## orthorhombic Ca2InGa2 (Cmmm, no. 65)
r2SCAN results
quadrupole coupling size (In): 70.8 MHz
highest NQR line (In): 11.8 MHz
field gradient Vzz (Ga): -6.65 ×10²¹ V/m²
field gradient's asymmetry (Ga): 0.96
quadrupole coupling size (Ga): 27.5 MHz
highest NQR line (Ga): 15.7 MHz

## orthorhombic C4H14F5InN2 (Ibam, no. 72)
r²SCAN+rVV10 results
quadrupole coupling size (In): 165 MHz
highest NQR line (In): 27.5 MHz

## hexagonal lanthanum oxyselenide (P63/mmc, no. 194)
r2SCAN results
quadrupole coupling size (O): 0.765 MHz
highest NQR line (O): 0.230 MHz
field gradient Vzz (Se): 5.00 ×10²¹ V/m²
field gradient's asymmetry (Se): 0.00

## hexagonal V2InC (P63/mmc, no. 194)
r2SCAN results
quadrupole coupling size (In): 370 MHz
highest NQR line (In): 61.6 MHz
field gradient Vzz (C): 0.13 ×10²¹ V/m²
field gradient's asymmetry (C): 0.00

## rhombohedral KLaTeS (R3m, no. 160)
r²SCAN+rVV10 results
quadrupole coupling size (S): 0.278 MHz
highest NQR line (S): 0.139 MHz

## rhombohedral Rb3NaMnCl6 (R-3m, no. 166)
r²SCAN+U+rVV10 results
quadrupole coupling size (Na): 0.897 MHz
highest NQR line (Na): 0.448 MHz
field gradient Vzz (Mn): -0.53 ×10²¹ V/m²
field gradient's asymmetry (Mn): 0.00
quadrupole coupling size (Mn): 4.26 MHz
highest NQR line (Mn): 1.28 MHz

## tetragonal Zr5MnSb2 (I4/mcm, no. 140)
r2SCAN results
quadrupole coupling size (Sb): 154 MHz
highest NQR line (Sb): 40.8 MHz

## hexagonal LaNi2Zn3 (P6/mmm, no. 191)
r2SCAN results
quadrupole coupling size (Ni): 9.71 MHz
highest NQR line (Ni): 4.86 MHz
field gradient Vzz (Zn): 5.85 ×10²¹ V/m²
field gradient's asymmetry (Zn): 0.70
quadrupole coupling size (Zn): 17.3 MHz
highest NQR line (Zn): 4.80 MHz